Simulation summary

Ti(CH3C(CH3)O) adsorbed on Si/Ti-terminated C54-TiSi2(131) (axes a < b < c) by rev-vdW-DF2 → minimum bond length from adsorbed-species titanium to surface silicon 2.52 Å, shortest adsorbate-surface Ti-Ti bond length 2.74 Å, minimum bond length from adsorbed-species oxygen to surface titanium 1.89 Å, intra-adsorbate Ti–C bond length 2.10 Å, C–C bond length in the adsorbate 1.51 Å, intra-adsorbate Ti–O bond length 2.06 Å